Relaxed structures from a DFT study of CH3 adsorbed on Rh(211) precovered with 1.7 (EtCp) per nm²

They can include metastable forms and reference structures, such as a clean host or a free molecule. Learned potentials proposed many of the starting structures, and made any amorphous part.

A slab (C22H30Rh120), relaxed in rev-vdW-DF2 with the first 60 atoms held:
172
Lattice="13.4753 0 0 -2.6951 13.2031 0 0 0 25" pbc="T T F"
Rh 6.738 0 6
Rh -0.27 1.32 6
Rh 6.199 2.641 6
Rh -0.808 3.961 6
Rh 5.66 5.281 6
Rh -1.347 6.601 6
Rh 5.121 7.922 6
Rh -1.887 9.242 6
Rh 4.582 10.562 6
Rh -2.426 11.883 6
Rh 2.156 0.44 6.778
Rh 8.624 1.76 6.778
Rh 1.617 3.081 6.778
Rh 8.085 4.401 6.778
Rh 1.078 5.721 6.778
Rh 7.546 7.042 6.778
Rh 0.539 8.362 6.778
Rh 7.007 9.682 6.778
Rh 0 11.002 6.778
Rh 6.468 12.323 6.778
Rh 11.05 0.88 7.556
Rh 4.043 2.2 7.556
Rh 10.511 3.521 7.556
Rh 3.504 4.841 7.556
Rh 9.972 6.161 7.556
Rh 2.965 7.482 7.556
Rh 9.433 8.802 7.556
Rh 2.426 10.122 7.556
Rh 8.894 11.443 7.556
Rh 1.887 12.763 7.556
Rh 0 0 8.334
Rh 6.468 1.32 8.334
Rh -0.539 2.641 8.334
Rh 5.929 3.961 8.334
Rh -1.078 5.281 8.334
Rh 5.39 6.601 8.334
Rh -1.617 7.922 8.334
Rh 4.851 9.242 8.334
Rh -2.156 10.562 8.334
Rh 4.312 11.883 8.334
Rh 8.894 0.44 9.112
Rh 1.887 1.76 9.112
Rh 8.355 3.081 9.112
Rh 1.347 4.401 9.112
Rh 7.816 5.721 9.112
Rh 0.808 7.042 9.112
Rh 7.277 8.362 9.112
Rh 0.27 9.682 9.112
Rh 6.738 11.002 9.112
Rh -0.269 12.323 9.112
Rh 4.312 0.88 9.89
Rh 10.78 2.2 9.89
Rh 3.773 3.521 9.89
Rh 10.241 4.841 9.89
Rh 3.234 6.161 9.89
Rh 9.702 7.482 9.89
Rh 2.695 8.802 9.89
Rh 9.163 10.122 9.89
Rh 2.156 11.443 9.89
Rh 8.624 12.763 9.89
Rh 13.186 1.316 10.659
Rh 6.183 2.634 10.653
Rh 12.649 3.956 10.658
Rh 5.643 5.276 10.652
Rh 12.108 6.601 10.661
Rh 5.101 7.926 10.662
Rh 11.574 9.241 10.66
Rh 4.57 10.562 10.661
Rh 11.042 11.876 10.659
Rh 4.025 13.199 10.67
Rh 2.137 0.427 11.398
Rh 8.6 1.756 11.425
Rh 1.597 3.074 11.388
Rh 8.064 4.382 11.414
Rh 1.057 5.728 11.394
Rh 7.514 7.039 11.4
Rh 0.513 8.366 11.419
Rh 6.991 9.701 11.421
Rh -0.012 10.987 11.417
Rh 6.454 12.312 11.425
Rh 11.046 0.886 12.211
Rh 4.036 2.206 12.208
Rh 10.509 3.515 12.184
Rh 3.499 4.851 12.189
Rh 9.976 6.153 12.19
Rh 2.966 7.503 12.206
Rh 9.431 8.815 12.198
Rh 2.429 10.115 12.195
Rh 8.898 11.447 12.185
Rh 1.893 12.751 12.209
Rh 13.472 0.007 13.024
Rh 6.464 1.324 13.035
Rh 12.934 2.642 13.042
Rh 5.93 3.962 13.013
Rh -1.078 5.273 13.032
Rh 5.37 6.608 13.022
Rh -1.618 7.923 13.032
Rh 4.847 9.251 13.023
Rh 11.316 10.57 13.036
Rh 4.305 11.873 13.028
Rh 8.865 0.433 13.67
Rh 1.858 1.762 13.693
Rh 1.303 4.378 13.687
Rh 7.779 5.74 13.672
Rh 0.795 6.998 13.682
Rh 7.252 8.328 13.668
Rh -0.298 12.349 13.682
Rh 8.285 3.089 13.835
Rh 0.212 9.668 13.815
Rh 6.69 10.983 13.887
Rh 4.253 0.898 14.417
Rh 10.169 4.848 14.448
Rh 9.657 7.474 14.4
Rh 8.632 12.75 14.439
Rh 10.704 2.198 14.467
Rh 3.745 3.503 14.45
Rh 3.178 6.087 14.454
Rh 2.63 8.761 14.478
Rh 9.119 10.077 14.483
Rh 2.08 11.43 14.482
C 8.434 3.213 15.994
C 0.313 9.693 15.964
C 6.644 10.247 15.97
C 6.624 11.679 16.011
H 5.768 9.605 16.077
H -2.1 12.159 16.084
H 5.723 12.281 16.135
C 3.78 5.033 16.17
H -0.728 9.482 16.234
H 5.78 0.41 16.292
C 9.48 2.204 16.263
H 7.394 3.03 16.29
H 3.911 3.898 16.33
C 9.074 4.521 16.275
H 10.88 7.153 16.332
C 1.379 8.707 16.255
C 8.014 9.811 16.311
C 0.912 11.015 16.261
C 7.974 12.167 16.35
C 10.717 2.875 16.546
H 4.734 5.481 16.486
H 1.162 7.674 16.536
H 0.304 11.876 16.54
H 9.229 1.191 16.572
C 10.47 4.326 16.572
H 8.494 5.4 16.561
C 2.585 9.411 16.579
C 2.297 10.854 16.616
C 8.821 10.98 16.552
H 8.219 8.83 16.748
H 12.403 5.194 16.808
H 2.958 5.282 16.863
H 11.587 2.429 17.034
H 8.113 13.052 16.981
H 3.446 8.977 17.094
C -2.476 12.186 17.12
H 10.481 13.149 17.25
C 5.535 0.07 17.32
C 11.41 5.263 17.288
H 10.613 10.053 17.255
H 4.183 11.571 17.302
C 10.969 6.721 17.356
C 10.07 11.004 17.391
H 4.479 0.314 17.517
C 3.115 11.78 17.477
H -1.621 12.173 17.813
H 9.997 6.834 17.861
H 11.706 7.331 17.899
H 6.146 0.66 18.02
H 11.545 4.879 18.319
H 9.754 11.027 18.454
H 2.929 11.489 18.53

A slab (C22H30Rh120), relaxed in rev-vdW-DF2 with the first 60 atoms held:
172
Lattice="13.4753 0 0 -2.6951 13.2031 0 0 0 25" pbc="T T F"
Rh 6.738 0 6
Rh -0.27 1.32 6
Rh 6.199 2.641 6
Rh -0.808 3.961 6
Rh 5.66 5.281 6
Rh -1.347 6.601 6
Rh 5.121 7.922 6
Rh -1.887 9.242 6
Rh 4.582 10.562 6
Rh -2.426 11.883 6
Rh 2.156 0.44 6.778
Rh 8.624 1.76 6.778
Rh 1.617 3.081 6.778
Rh 8.085 4.401 6.778
Rh 1.078 5.721 6.778
Rh 7.546 7.042 6.778
Rh 0.539 8.362 6.778
Rh 7.007 9.682 6.778
Rh 0 11.002 6.778
Rh 6.468 12.323 6.778
Rh 11.05 0.88 7.556
Rh 4.043 2.2 7.556
Rh 10.511 3.521 7.556
Rh 3.504 4.841 7.556
Rh 9.972 6.161 7.556
Rh 2.965 7.482 7.556
Rh 9.433 8.802 7.556
Rh 2.426 10.122 7.556
Rh 8.894 11.443 7.556
Rh 1.887 12.763 7.556
Rh 0 0 8.334
Rh 6.468 1.32 8.334
Rh -0.539 2.641 8.334
Rh 5.929 3.961 8.334
Rh -1.078 5.281 8.334
Rh 5.39 6.601 8.334
Rh -1.617 7.922 8.334
Rh 4.851 9.242 8.334
Rh -2.156 10.562 8.334
Rh 4.312 11.883 8.334
Rh 8.894 0.44 9.112
Rh 1.887 1.76 9.112
Rh 8.355 3.081 9.112
Rh 1.347 4.401 9.112
Rh 7.816 5.721 9.112
Rh 0.808 7.042 9.112
Rh 7.277 8.362 9.112
Rh 0.27 9.682 9.112
Rh 6.738 11.002 9.112
Rh -0.269 12.323 9.112
Rh 4.312 0.88 9.89
Rh 10.78 2.2 9.89
Rh 3.773 3.521 9.89
Rh 10.241 4.841 9.89
Rh 3.234 6.161 9.89
Rh 9.702 7.482 9.89
Rh 2.695 8.802 9.89
Rh 9.163 10.122 9.89
Rh 2.156 11.443 9.89
Rh 8.624 12.763 9.89
Rh 13.186 1.316 10.659
Rh 6.183 2.634 10.653
Rh 12.649 3.956 10.658
Rh 5.644 5.276 10.652
Rh 12.108 6.601 10.661
Rh 5.101 7.926 10.662
Rh 11.574 9.241 10.66
Rh 4.57 10.562 10.661
Rh 11.042 11.876 10.659
Rh 4.025 13.199 10.67
Rh 2.137 0.427 11.398
Rh 8.6 1.756 11.425
Rh 1.597 3.074 11.388
Rh 8.064 4.382 11.414
Rh 1.058 5.728 11.394
Rh 7.514 7.039 11.4
Rh 0.514 8.366 11.419
Rh 6.991 9.701 11.421
Rh -0.011 10.987 11.417
Rh 6.454 12.312 11.425
Rh 11.046 0.885 12.21
Rh 4.036 2.206 12.207
Rh 10.509 3.515 12.184
Rh 3.499 4.851 12.189
Rh 9.976 6.152 12.19
Rh 2.966 7.502 12.206
Rh 9.431 8.815 12.197
Rh 2.429 10.115 12.195
Rh 8.898 11.447 12.185
Rh 1.894 12.75 12.21
Rh -0.003 0.007 13.024
Rh 6.463 1.324 13.035
Rh 12.934 2.641 13.042
Rh 5.931 3.962 13.014
Rh -1.077 5.273 13.032
Rh 5.37 6.607 13.022
Rh -1.618 7.924 13.031
Rh 4.847 9.25 13.023
Rh -2.159 10.57 13.036
Rh 4.306 11.873 13.028
Rh 8.866 0.433 13.67
Rh 1.858 1.762 13.693
Rh 1.303 4.378 13.687
Rh 7.78 5.74 13.673
Rh 0.795 6.998 13.682
Rh 7.252 8.328 13.668
Rh -0.297 12.348 13.683
Rh 8.285 3.089 13.837
Rh 0.212 9.671 13.817
Rh 6.69 10.983 13.888
Rh 4.252 0.897 14.417
Rh 10.171 4.848 14.447
Rh 9.657 7.474 14.4
Rh 8.632 12.75 14.439
Rh 10.705 2.197 14.466
Rh 3.745 3.503 14.45
Rh 3.179 6.086 14.454
Rh 2.63 8.76 14.477
Rh 9.12 10.077 14.483
Rh 2.083 11.429 14.483
C 8.44 3.216 15.997
C 0.315 9.703 15.966
C 6.647 10.247 15.97
C 6.626 11.679 16.013
H 5.771 9.605 16.078
H -2.09 12.147 16.078
H 5.725 12.28 16.138
C 3.779 5.033 16.17
H -0.728 9.503 16.236
H 5.91 0.358 16.269
C 9.483 2.204 16.264
H 7.4 3.037 16.294
H 3.911 3.898 16.33
C 9.085 4.522 16.277
H 10.917 7.145 16.318
C 1.369 8.703 16.252
C 8.017 9.811 16.311
C 0.931 11.017 16.268
C 7.977 12.166 16.351
C 10.723 2.87 16.545
H 4.734 5.48 16.486
H 1.14 7.671 16.526
H 9.229 1.191 16.571
C 10.481 4.322 16.571
H 8.509 5.403 16.567
C 2.584 9.39 16.579
C 2.314 10.836 16.618
C 8.824 10.98 16.552
H 0.334 11.883 16.556
H 8.222 8.83 16.747
H -1.054 5.175 16.801
H 2.957 5.281 16.863
H 11.592 2.421 17.031
H 8.116 13.051 16.982
H 3.438 8.944 17.094
C -2.468 12.18 17.114
H 10.493 13.146 17.239
C 5.633 0.043 17.295
C 11.429 5.255 17.282
C 11.001 6.717 17.343
H 10.613 10.049 17.256
H 4.212 11.493 17.328
C 10.074 11.002 17.389
H 4.583 0.331 17.466
C 3.151 11.746 17.479
H 10.03 6.84 17.848
H -1.613 12.167 17.807
H 11.744 7.323 17.884
H 6.251 0.619 18.002
H 11.562 4.874 18.314
H 9.759 11.03 18.452
H 2.935 11.48 18.534

A slab (C22H30Rh120), relaxed in rev-vdW-DF2 with the first 60 atoms held:
172
Lattice="13.4753 0 0 -2.6951 13.2031 0 0 0 25" pbc="T T F"
Rh 6.738 0 6
Rh -0.27 1.32 6
Rh 6.199 2.641 6
Rh -0.808 3.961 6
Rh 5.66 5.281 6
Rh -1.347 6.601 6
Rh 5.121 7.922 6
Rh -1.887 9.242 6
Rh 4.582 10.562 6
Rh -2.426 11.883 6
Rh 2.156 0.44 6.778
Rh 8.624 1.76 6.778
Rh 1.617 3.081 6.778
Rh 8.085 4.401 6.778
Rh 1.078 5.721 6.778
Rh 7.546 7.042 6.778
Rh 0.539 8.362 6.778
Rh 7.007 9.682 6.778
Rh 0 11.002 6.778
Rh 6.468 12.323 6.778
Rh 11.05 0.88 7.556
Rh 4.043 2.2 7.556
Rh 10.511 3.521 7.556
Rh 3.504 4.841 7.556
Rh 9.972 6.161 7.556
Rh 2.965 7.482 7.556
Rh 9.433 8.802 7.556
Rh 2.426 10.122 7.556
Rh 8.894 11.443 7.556
Rh 1.887 12.763 7.556
Rh 0 0 8.334
Rh 6.468 1.32 8.334
Rh -0.539 2.641 8.334
Rh 5.929 3.961 8.334
Rh -1.078 5.281 8.334
Rh 5.39 6.601 8.334
Rh -1.617 7.922 8.334
Rh 4.851 9.242 8.334
Rh -2.156 10.562 8.334
Rh 4.312 11.883 8.334
Rh 8.894 0.44 9.112
Rh 1.887 1.76 9.112
Rh 8.355 3.081 9.112
Rh 1.347 4.401 9.112
Rh 7.816 5.721 9.112
Rh 0.808 7.042 9.112
Rh 7.277 8.362 9.112
Rh 0.27 9.682 9.112
Rh 6.738 11.002 9.112
Rh -0.269 12.323 9.112
Rh 4.312 0.88 9.89
Rh 10.78 2.2 9.89
Rh 3.773 3.521 9.89
Rh 10.241 4.841 9.89
Rh 3.234 6.161 9.89
Rh 9.702 7.482 9.89
Rh 2.695 8.802 9.89
Rh 9.163 10.122 9.89
Rh 2.156 11.443 9.89
Rh 8.624 12.763 9.89
Rh 13.191 1.315 10.654
Rh 6.181 2.636 10.659
Rh 12.648 3.957 10.656
Rh 5.639 5.282 10.661
Rh 12.11 6.607 10.66
Rh 5.105 7.921 10.66
Rh 11.577 9.241 10.662
Rh 4.572 10.556 10.66
Rh 11.035 11.877 10.668
Rh 4.024 13.201 10.66
Rh 2.134 0.437 11.425
Rh 8.609 1.756 11.389
Rh 1.591 3.06 11.418
Rh 8.062 4.407 11.393
Rh 1.049 5.718 11.399
Rh 7.519 7.048 11.417
Rh 0.523 8.382 11.421
Rh 6.993 9.668 11.417
Rh -0.013 10.993 11.425
Rh 6.447 12.309 11.4
Rh 11.059 0.865 12.186
Rh 4.041 2.196 12.185
Rh 10.51 3.533 12.181
Rh 3.505 4.832 12.19
Rh 9.967 6.18 12.201
Rh 2.961 7.496 12.197
Rh 9.433 8.803 12.193
Rh 2.428 10.127 12.185
Rh 8.901 11.426 12.207
Rh 1.886 12.771 12.212
Rh -0.001 0.001 13.031
Rh 6.47 1.325 13.041
Rh 12.908 2.637 13.036
Rh 5.931 3.953 13.028
Rh 12.38 5.287 13.025
Rh 5.387 6.605 13.033
Rh 11.851 7.93 13.024
Rh 4.846 9.252 13.037
Rh 11.314 10.553 13.029
Rh 4.311 11.893 13.024
Rh 8.875 0.45 13.702
Rh 8.335 3.071 13.699
Rh 1.305 4.418 13.673
Rh 7.793 5.685 13.678
Rh 0.78 7.008 13.668
Rh 6.708 11.03 13.683
Rh -0.296 12.318 13.67
Rh 1.813 1.768 13.839
Rh 7.217 8.355 13.816
Rh 0.222 9.664 13.887
Rh 3.7 3.528 14.446
Rh 10.188 4.816 14.408
Rh 3.186 6.153 14.399
Rh 2.165 11.43 14.438
Rh 8.574 12.775 14.416
Rh 4.236 0.879 14.467
Rh 10.699 2.191 14.458
Rh 9.63 7.445 14.481
Rh 2.651 8.757 14.482
Rh 9.089 10.114 14.485
C 1.972 1.897 15.998
C 7.316 8.389 15.966
C 0.177 8.928 15.97
C 0.158 10.36 16.012
H -0.699 8.287 16.077
H 4.914 10.825 16.077
H -0.742 10.963 16.137
H 6.272 8.189 16.236
C 3.018 0.888 16.265
H 0.935 1.718 16.303
C 2.613 3.205 16.276
H 4.42 5.835 16.324
C 8.37 7.389 16.255
C 1.547 8.491 16.311
C 7.931 9.704 16.268
H 10.186 12.25 16.275
C 11.438 2.434 16.365
H 12.008 3.374 16.431
C 1.509 10.847 16.351
C 4.256 1.558 16.544
H 8.142 6.359 16.53
H 12.091 1.581 16.61
C 4.01 3.009 16.57
H 2.033 4.083 16.565
C 9.585 8.078 16.579
C 9.314 9.524 16.618
C 2.355 9.659 16.552
H 7.334 10.571 16.552
H 0.072 13.078 16.576
H 1.75 7.51 16.747
H 5.944 3.877 16.798
H 5.128 1.112 17.03
H 10.567 2.455 17.039
H 1.649 11.731 16.981
H 10.439 7.633 17.096
C 4.539 10.858 17.115
H 4.026 11.824 17.241
C 4.953 3.947 17.281
C 4.512 5.405 17.349
H 4.143 8.727 17.257
H 11.212 10.191 17.319
C 9.921 11.932 17.305
C 3.605 9.681 17.39
C 10.15 10.434 17.48
H 8.87 12.21 17.489
H 5.395 10.843 17.806
H 3.542 5.519 17.857
H 5.252 6.016 17.887
H 10.542 12.512 18.006
H 5.091 3.564 18.312
H 3.289 9.709 18.453
H 9.944 10.16 18.534

A slab (C22H30Rh120), relaxed in rev-vdW-DF2 with the first 60 atoms held:
172
Lattice="13.4753 0 0 -2.6951 13.2031 0 0 0 25" pbc="T T F"
Rh 6.738 0 6
Rh -0.27 1.32 6
Rh 6.199 2.641 6
Rh -0.808 3.961 6
Rh 5.66 5.281 6
Rh -1.347 6.601 6
Rh 5.121 7.922 6
Rh -1.887 9.242 6
Rh 4.582 10.562 6
Rh -2.426 11.883 6
Rh 2.156 0.44 6.778
Rh 8.624 1.76 6.778
Rh 1.617 3.081 6.778
Rh 8.085 4.401 6.778
Rh 1.078 5.721 6.778
Rh 7.546 7.042 6.778
Rh 0.539 8.362 6.778
Rh 7.007 9.682 6.778
Rh 0 11.002 6.778
Rh 6.468 12.323 6.778
Rh 11.05 0.88 7.556
Rh 4.043 2.2 7.556
Rh 10.511 3.521 7.556
Rh 3.504 4.841 7.556
Rh 9.972 6.161 7.556
Rh 2.965 7.482 7.556
Rh 9.433 8.802 7.556
Rh 2.426 10.122 7.556
Rh 8.894 11.443 7.556
Rh 1.887 12.763 7.556
Rh 0 0 8.334
Rh 6.468 1.32 8.334
Rh -0.539 2.641 8.334
Rh 5.929 3.961 8.334
Rh -1.078 5.281 8.334
Rh 5.39 6.601 8.334
Rh -1.617 7.922 8.334
Rh 4.851 9.242 8.334
Rh -2.156 10.562 8.334
Rh 4.312 11.883 8.334
Rh 8.894 0.44 9.112
Rh 1.887 1.76 9.112
Rh 8.355 3.081 9.112
Rh 1.347 4.401 9.112
Rh 7.816 5.721 9.112
Rh 0.808 7.042 9.112
Rh 7.277 8.362 9.112
Rh 0.27 9.682 9.112
Rh 6.738 11.002 9.112
Rh -0.269 12.323 9.112
Rh 4.312 0.88 9.89
Rh 10.78 2.2 9.89
Rh 3.773 3.521 9.89
Rh 10.241 4.841 9.89
Rh 3.234 6.161 9.89
Rh 9.702 7.482 9.89
Rh 2.695 8.802 9.89
Rh 9.163 10.122 9.89
Rh 2.156 11.443 9.89
Rh 8.624 12.763 9.89
Rh 13.191 1.319 10.653
Rh 6.184 2.639 10.653
Rh 12.653 3.96 10.661
Rh 5.64 5.283 10.667
Rh 12.113 6.6 10.66
Rh 5.109 7.92 10.663
Rh 11.573 9.236 10.661
Rh 4.565 10.556 10.663
Rh 11.032 11.882 10.66
Rh 4.022 13.201 10.655
Rh 2.127 0.458 11.428
Rh 8.603 1.757 11.392
Rh 1.591 3.068 11.437
Rh 8.059 4.409 11.399
Rh 1.059 5.72 11.423
Rh 7.531 7.05 11.414
Rh 0.529 8.346 11.407
Rh 6.996 9.669 11.416
Rh -0.021 10.999 11.393
Rh 6.442 12.31 11.399
Rh 11.052 0.873 12.178
Rh 4.038 2.205 12.181
Rh 10.508 3.522 12.191
Rh 3.5 4.851 12.216
Rh 9.974 6.162 12.229
Rh 2.972 7.48 12.191
Rh 9.435 8.795 12.193
Rh 2.434 10.118 12.195
Rh 8.897 11.436 12.2
Rh 1.88 12.777 12.194
Rh 6.462 1.329 13.034
Rh 12.92 2.628 13.025
Rh 5.923 3.96 13.026
Rh -1.074 5.293 13.018
Rh 5.39 6.609 13.04
Rh -1.617 7.929 13.029
Rh 4.857 9.245 13.034
Rh 11.308 10.556 13.026
Rh 4.309 11.897 13.031
Rh 10.771 13.202 13.022
Rh 8.87 0.458 13.695
Rh 8.307 3.069 13.69
Rh 1.323 4.396 13.671
Rh 7.792 5.694 13.681
Rh 0.232 9.703 13.671
Rh 6.706 11.037 13.682
Rh -0.299 12.288 13.668
Rh 0.743 7.045 13.823
Rh 7.22 8.351 13.838
Rh 1.834 1.739 13.901
Rh 3.775 3.508 14.441
Rh 10.211 4.814 14.444
Rh 2.11 11.436 14.399
Rh 8.563 12.801 14.416
Rh 4.272 0.837 14.471
Rh 10.706 2.212 14.465
Rh 3.16 6.164 14.482
Rh 9.649 7.455 14.47
Rh 2.613 8.813 14.461
Rh 9.083 10.128 14.461
C 1.83 0.987 15.987
C 1.784 2.416 16.038
H 6.612 2.818 15.984
C 0.852 7.141 15.974
C 7.394 8.381 15.995
H 0.964 0.335 16.102
H 0.871 2.994 16.192
C 10.754 3.394 16.196
C 3.208 0.57 16.314
H 10.45 4.498 16.331
C 1.929 6.17 16.265
H -0.185 6.923 16.256
C 8.484 7.42 16.281
H 6.365 8.143 16.287
C 1.441 8.47 16.254
C 7.968 9.72 16.274
C 3.135 2.923 16.358
H 3.099 11.18 16.411
C 4.004 1.75 16.544
H 0.825 9.333 16.512
H 9.517 12.448 16.465
H 11.785 3.338 16.58
H 1.708 5.153 16.586
H 8.291 6.393 16.593
C 3.136 6.887 16.564
C 9.686 8.155 16.554
C 2.834 8.329 16.589
C 9.371 9.592 16.58
H 7.346 10.572 16.554
H 0.736 12.795 16.749
H 10.047 2.855 16.849
H 11.231 10.615 16.818
H 4.703 9.314 16.925
C 6.238 2.916 17.017
H 3.273 3.809 16.988
H 10.577 7.749 17.038
H 5.751 3.901 17.095
H 4.011 6.47 17.07
H 5.789 0.809 17.238
C 10.247 10.572 17.319
C 5.274 1.777 17.352
C 3.689 9.304 17.36
C 3.159 10.732 17.431
C 9.675 11.978 17.465
H 7.101 2.909 17.7
H 2.159 10.779 17.888
H 3.834 11.375 18.016
H 8.706 11.977 17.986
H 10.362 12.631 18.023
H 10.439 10.157 18.328
H 4.983 1.852 18.42
H 3.805 8.91 18.389
